1. Mg2AlSbN4 in Pmn21, +0.75% uniaxial strain along [001]: HSE06 longest distance from Mg to its first shell of neighbours 2.116 Å, mean transverse strain -0.166 %
2. Mg2Hf2Pt4SbAs3 in C2, -1.6% biaxial strain in the (001) plane: r²SCAN longest distance from Mg to its first shell of neighbours 3.101 Å, strain normal to the (001) plane 1.536 %
3. orthorhombic Co₆Mg₃Al₂Si in Immm, orthorhombic: r²SCAN longest distance from Mg to its first shell of neighbours 2.869 Å
4. triclinic ordered Mg₁.₅Zn₀.₅PbS₂Se in P1, triclinic, (001) in-plane biaxial strain of -1.5%: HSE06 longest distance from Mg to its first shell of neighbours 2.647 Å, strain normal to the (001) plane 1.893 %
5. monoclinic ordered Mg₀.₅Cd₀.₂₅Zn₀.₂₅S in Cm, monoclinic, P = 1.5 GPa: r²SCAN longest distance from Mg to its first shell of neighbours 2.435 Å, change in volume -2.186 %
6. Ba3Sr5Mg in Imm2, -0.75% biaxial strain in the (010) plane: r²SCAN longest distance from Mg to its first shell of neighbours 3.933 Å, strain normal to the (010) plane 0.756 %